Computed values

* L12 trinickel silicide, Fe_Si, 1 in 8: PBEsol+DMFT largest long-lived d-shell local moment in the paramagnetic state 2.734 μB, highest instantaneous on-site magnetic moment of the d electrons 2.905 μB
* V2NbMoTe8 (No. 25), neutral Vac_V (site 2 of 2), 24-atom cell: rVV10 (remark: doubtful) total magnetization of the cell 0.000 μB
* PdRhSe3 (No. 148), (10-10) facet, 5.5 Å film: optB88-vdW N(E) within ~0.2 eV of E_F 0.640 states/eV per atom
* V5Ru2Fe (No. 139): SevenNet-0 (machine-learned potential) G_H 48.57 GPa, Young's modulus (Voigt–Reuss–Hill average) 134.6 GPa, C11 258.3 GPa, C12 145.2 GPa, C13 176.8 GPa, C33 261.9 GPa
* BaRhTeO6 (No. 149), (11-20) facet, 10.5 Å film: WC magnetization M 0.00 Bohr magnetons per atom
* La6CO5 (No. 12), neutral V_La (site 1 of 2), 36-atom cell, from the pure elements: GGA-PBEsol E_f 2.86 eV
* Ag4Al (No. 87), (100) facet, 9.5 Å film: MACE-MPA-0 (machine-learned potential) E_surf 0.99 J/m2
* ScIrGa2 (No. 63): HSE N(E) within ~0.2 eV of E_F 0.472 states/eV per atom
* Ag2CdSnSSe3 (No. 8), I_Se (site 2 of 2), 1 in 12: LDA (remark: doubtful: it includes the strain energy of another functional's geometry) substitution energy E_sub 0.17 eV
* MgZn2 (No. 15), (001) facet, 7.2 Å film: GGA-PBEsol E_surf 0.59 J/m2
* Au8ZnAl2 (No. 2): PET-OMAD-S (machine-learned potential) K_0 140 GPa
* Ba2CaF6 (No. 71), (010) facet, 5.9 Å film: HSE computed band-gap energy 7.48 eV